DFT results

formula; space group; case; functional; remark; result; experiment
HgSnS; Cmcm; at 0.5 GPa; r2SCAN+rVV10; -; "longest distance from Hg to its first shell of neighbours 2.923 Å; change in volume -1.881 %"; -
ordered BCl₀.₅Br₂.₅; Pm; pressure: 1 GPa; r2SCAN+D3(BJ); -; calculated smallest direct gap 4.303 eV; -
Ca₂Ni₃CuGaSi; P3m1; -; r2SCAN; -; bulk modulus 78 GPa; -
cotunnite HfO2; Pnma; +1.5% biaxial strain in the (001) plane; HSE06; -; calculated band gap 4.98 eV; unstrained HfO2 (phase not stated): band gap = 5.6 eV
ZnRhSi2; P4/nmm; -; r2SCAN; -; density of states within about 0.2 eV of the Fermi level 0.281 states/eV per atom; -
K2SrCd2Te4; C2/m; -1.6% biaxial strain in the (010) plane; PBEsol; -; electron effective mass 0.18 m_e; -
Sr2YTaO6; P21/c; at 8 GPa; r2SCAN; doubtful; hole mass (harmonic mean over directions) 3.275 m_e; -
Ba₃Al₂GeSi; Imm2; -; optPBE-vdW; -; calculated band gap 0.00 eV; -
WTiSi₂; Pmn2₁; under biaxial strain of -1.2% in the (010) plane; PBEsol; -; volume 14.1 Å³/atom; -
VZnCd2In3; C2/m; -; PBEsol; -; formation energy 0.12 eV/atom; -
Rb₂CuNiCl₆; P3̄m1; -; r2SCAN; -; volume 24.8 Å³/atom; -
Sn₂Pb₂SeTe₃; P3m1; -; r2SCAN+rVV10; -; formation energy -0.23 eV/atom; -